Calculated properties

Task: estimate the r2SCAN result for Ni₅₀W₂₀B₃₀ metallic glass (at.%) (remark: a learned potential made the glass).
Answer: KG electrical resistivity at room temperature 167 uOhm cm

Q: What does r2SCAN give for Ni₆₃Al₂₉Ta₈ metallic glass (remark: a learned potential made the glass; some cells are partly ordered)?
A: The KG electrical resistivity at room temperature is 138 uOhm cm.

Task: estimate the r2SCAN result for W₅₉Cu₄₁ metallic glass (remark: a learned potential made the glass).
Answer: KG electrical resistivity at room temperature 154 uOhm cm

Q: What does r2SCAN give for Ni₆₇Si₃₃ metallic glass (remark: a learned potential made the glass)?
A: The KG electrical resistivity at room temperature is 137 uOhm cm.

Task: estimate the r2SCAN result for Zr₆₂Ni₂₁Cu₁₇ metallic glass (remark: a learned potential made the glass).
Answer: KG electrical resistivity at room temperature 162 uOhm cm

Q: What does r2SCAN give for W₇₈Ti₂₂ metallic glass (remark: a learned potential made the glass; some cells are partly ordered)?
A: The KG electrical resistivity at room temperature is 147 uOhm cm.

Q: What does r2SCAN give for amorphous Mo62B28Si10 (remark: a learned potential made the glass)?
A: The KG electrical resistivity at room temperature is 156 uOhm cm.

Task: estimate the r2SCAN result for W₆₂Ta₂₇Ni₁₁ metallic glass (remark: a learned potential made the glass; some cells are partly ordered).
Answer: KG electrical resistivity at room temperature 140 uOhm cm

Task: estimate the r2SCAN result for Ca₅₄Zr₇Si₁₅B₂₄ metallic glass (remark: a learned potential made the glass).
Answer: KG electrical resistivity at room temperature 329 uOhm cm

Task: estimate the r2SCAN result for Zr₆₇W₂₈Si₅ metallic glass (remark: a learned potential made the glass).
Answer: KG electrical resistivity at room temperature 153 uOhm cm

Q: What does r2SCAN give for amorphous W55Ir40Au5 (remark: a learned potential made the glass)?
A: The KG electrical resistivity at room temperature is 165 uOhm cm.

Task: estimate the r2SCAN result for a-Ni₆₂Mo₁₅N₂₃ (remark: a learned potential made the glass).
Answer: KG electrical resistivity at room temperature 157 uOhm cm